DFT results

According to rev-vdW-DF2, an ordered monolayer of the amine C4H11N (R-NH2 → RNH2*, R = butyl) on bare RuAl(110) (3.19 molecules per nm², 2 per cell) (remark: this kind of calculation missed its lab check; r2SCAN+rVV10's magnetism here may be an artefact) has a z_max(molecules) − z_max(uncoated surface), excluding H atoms of 5.1 Å.
At the rev-vdW-DF2 level, an ordered monolayer of the phosphonic acid C8H19O3P (R-PO(OH)2 → RPO3* + H2, R = octyl) on pristine Al(111) (coverage 4.15 molecules nm⁻², 2 per surface cell) (remark: this kind of calculation missed its lab check) shows a z_max(molecules) − z_max(uncoated surface), excluding H atoms of 10.4 Å.
At the rev-vdW-DF2 level, an ordered monolayer of the sulfonic acid C8H18O3S (R-SO3H → RSO3* + H*, R = octyl, H* on a surface anion) on clean hexagonal La2O3(0001) (coverage 4.99 molecules nm⁻², 2 per surface cell) (remark: this kind of calculation missed its lab check; includes a rearrangement of the surface) shows a z_max(molecules) − z_max(uncoated surface), excluding H atoms of 12.7 Å.
At the rev-vdW-DF2 level, an ordered monolayer of the carboxylic acid C5H10O2 (R-COOH → RCOO* + ½ H2, R = butyl) on bare CoSi2(111), ending in a Si-Co-Si trilayer (coverage 5.47 molecules nm⁻², 2 per surface cell) (remark: this kind of calculation missed its lab check; includes a rearrangement of the surface) shows a z_max(molecules) − z_max(uncoated surface), excluding H atoms of 6.6 Å.
At the rev-vdW-DF2 level, an ordered monolayer of the phosphonic acid C4H11O3P (R-PO(OH)2 → RPO3H* + ½ H2, R = butyl) on bare TiC(100) surface (coverage 3.06 molecules nm⁻², 2 per surface cell) (remark: this kind of calculation missed its lab check) shows a z_max(molecules) − z_max(uncoated surface), excluding H atoms of 5.7 Å.
According to rev-vdW-DF2, an ordered monolayer of the carboxylic acid C12H24O2 (R-COOH → RCOO* + ½ H2, R = undecyl) on bare Pt(111) (4.28 molecules per nm², 2 per cell) (remark: this kind of calculation missed its lab check) has a z_max(molecules) − z_max(uncoated surface), excluding H atoms of 13.5 Å.
At the rev-vdW-DF2 level, an ordered monolayer of the phosphonic acid C12H27O3P (R-PO(OH)2 → RPO3H* + ½ H2, R = dodecyl) on bare WC(0001), ending in W (coverage 3.42 molecules nm⁻², 1 per surface cell) (remark: this kind of calculation missed its lab check) shows a z_max(molecules) − z_max(uncoated surface), excluding H atoms of 12.7 Å.